RP Ca₂TiO₄, (001) film at +2% biaxial strain, space group P42/ncm, the ideal Ruddlesden-Popper cell's axes a ≤ b by DFT (PBEsol) (remark: not checked against measurements) → a 3.890 Å, unit cell parameter b 3.890 Å, cell parameter along the c axis 11.449 Å, volume per formula unit 86.62 Å^3, average inter-octahedral bond angle at the shared anions 169.3 degrees
zirconium palladium antimonide Zr₂PdSb₃ in No. 115 by DFT (r2SCAN) → a 3.953 Å, unit-cell edge length c 8.656 Å